Relaxed structures from a DFT study of these cases:
- atomic Cl on the Si/Ti-terminated Ti5Si3(0001) surface; 2.1 Cl atoms/nm²
- subsurface interstitial Cl under the Si/Ti-terminated Ti5Si3(0001) surface; 2.1 Cl atoms/nm²
- inward diffusion of Cl at the Si/Ti-terminated Ti5Si3(0001) surface; 2.1 Cl atoms/nm²
- outward diffusion of Cl at the Si/Ti-terminated Ti5Si3(0001) surface; 2.1 Cl atoms/nm²
- the transition state for diffusion of Cl into the Si/Ti-terminated Ti5Si3(0001) surface; 2.1 Cl atoms/nm²

They can include metastable forms, forms that only their symmetry keeps from distorting, and reference structures, such as a clean host or a free molecule. Many lattices were held, and may come from another functional. Learned potentials proposed many of the starting structures, and made any amorphous part.

A slab (1 Cl, 18 Si and 28 Ti atoms), relaxed in rev-vdW-DF2 with the first 16 atoms held:
47
Lattice="7.4436 0 0 -3.7218 6.4463 0 0 0 26.3" pbc="T T F"
Si 2.915 0 5.5
Ti 5.585 0 5.5
Ti 0.929 1.609 5.5
Si -1.458 2.524 5.5
Si 2.264 3.922 5.5
Ti -2.793 4.837 5.5
Ti 3.722 2.149 6.776
Ti 0 4.298 6.776
Ti 1.858 0 8.052
Si 4.529 0 8.052
Ti -0.929 1.609 8.052
Si 1.458 2.524 8.052
Si -2.264 3.922 8.052
Ti 2.793 4.837 8.052
Ti 3.722 2.149 9.328
Ti 0 4.298 9.328
Si 2.923 0 10.604
Ti 5.598 0 10.604
Ti 0.923 1.599 10.604
Si -1.461 2.531 10.604
Si 2.26 3.915 10.604
Ti -2.799 4.848 10.604
Ti 3.722 2.149 11.874
Ti 0 4.298 11.874
Si 4.522 0 13.149
Si 1.46 2.53 13.149
Si -2.262 3.917 13.149
Ti 1.849 0 13.16
Ti -0.925 1.602 13.16
Ti 2.797 4.845 13.16
Ti 3.722 2.149 14.434
Ti 0 4.298 14.434
Si 2.951 0 15.735
Ti 5.616 0 15.666
Ti 0.914 1.583 15.667
Si -1.475 2.555 15.735
Si 2.246 3.892 15.734
Ti -2.808 4.864 15.666
Ti 3.721 2.15 17.13
Ti 0 4.298 17.13
Ti 1.846 0.001 18.141
Ti -0.924 1.601 18.142
Ti 2.798 4.847 18.141
Si 4.496 0.001 18.175
Si 1.473 2.553 18.177
Si -2.249 3.895 18.176
Cl 7.443 0 19.838

A slab (1 Cl, 18 Si and 28 Ti atoms), relaxed in rev-vdW-DF2 with the first 16 atoms held:
47
Lattice="7.4436 0 0 -3.7218 6.4463 0 0 0 26.3" pbc="T T F"
Si 2.915 0 5.5
Ti 5.585 0 5.5
Ti 0.929 1.609 5.5
Si -1.458 2.524 5.5
Si 2.264 3.922 5.5
Ti -2.793 4.837 5.5
Ti 3.722 2.149 6.776
Ti 0 4.298 6.776
Ti 1.858 0 8.052
Si 4.529 0 8.052
Ti -0.929 1.609 8.052
Si 1.458 2.524 8.052
Si -2.264 3.922 8.052
Ti 2.793 4.837 8.052
Ti 3.722 2.149 9.328
Ti 0 4.298 9.328
Si 2.93 0 10.597
Ti 5.607 0 10.598
Ti 0.918 1.591 10.598
Si -1.465 2.538 10.597
Si 2.257 3.909 10.597
Ti -2.804 4.856 10.598
Ti 3.722 2.149 11.888
Ti 0 4.298 11.888
Ti 1.932 0 13.099
Ti -0.966 1.674 13.099
Ti 2.755 4.772 13.1
Si 4.506 0 13.161
Si 1.469 2.544 13.161
Si -2.253 3.902 13.161
Cl 0 0 14.476
Ti 3.722 2.149 14.471
Ti 0 4.297 14.471
Si 2.965 0 15.788
Si -1.483 2.567 15.788
Si 2.239 3.878 15.788
Ti 5.528 -0.001 15.861
Ti 0.958 1.659 15.86
Ti 4.679 4.787 15.861
Ti 3.722 2.148 17.225
Ti -0.001 4.297 17.225
Ti 1.86 -0.001 18.169
Ti 6.513 1.61 18.169
Ti 2.791 4.835 18.169
Si 4.548 -0.001 18.385
Si 1.447 2.507 18.384
Si -2.275 3.938 18.385

A slab (1 Cl, 18 Si and 28 Ti atoms), relaxed in rev-vdW-DF2 with the first 16 atoms held:
47
Lattice="7.4436 0 0 -3.7218 6.4463 0 0 0 26.3" pbc="T T F"
Si 2.915 0 5.5
Ti 5.585 0 5.5
Ti 0.929 1.609 5.5
Si -1.458 2.524 5.5
Si 2.264 3.922 5.5
Ti -2.793 4.837 5.5
Ti 3.722 2.149 6.776
Ti 0 4.298 6.776
Ti 1.858 0 8.052
Si 4.529 0 8.052
Ti -0.929 1.609 8.052
Si 1.458 2.524 8.052
Si -2.264 3.922 8.052
Ti 2.793 4.837 8.052
Ti 3.722 2.149 9.328
Ti 0 4.298 9.328
Si 2.922 0 10.603
Ti 5.598 0 10.6
Ti 0.923 1.599 10.601
Si -1.461 2.531 10.603
Si 2.261 3.916 10.603
Ti -2.799 4.848 10.601
Ti 3.722 2.149 11.872
Ti 0 4.297 11.872
Si 4.519 0 13.141
Si 1.463 2.533 13.141
Si -2.259 3.913 13.141
Ti 1.842 0 13.167
Ti -0.921 1.595 13.168
Ti 2.801 4.851 13.167
Ti 3.722 2.149 14.437
Ti 0 4.298 14.437
Ti 5.517 0 15.642
Ti 0.964 1.669 15.643
Ti -2.758 4.777 15.643
Si 2.954 0 15.719
Si -1.476 2.558 15.719
Si 2.245 3.889 15.719
Cl 0 0 17.027
Ti 3.722 2.149 17.173
Ti 0 4.297 17.173
Ti 2.012 0 18.217
Ti -1.005 1.742 18.216
Ti 2.717 4.705 18.217
Si 4.554 0 18.352
Si 1.446 2.503 18.352
Si -2.276 3.943 18.352
